Simulation summary

crystal	space group	functional	remark	electron effective mass [mₑ]
MoSeTe	R3m	r²SCAN	-	0.54
HfSi2N4	Pm, #6	GGA-PBE	-	0.60
PbHfZr2Ba4O12	I4/mmm, #139	mBJ	-	0.63
Ta2NbVO10	Pm	r²SCAN	doubtful	0.93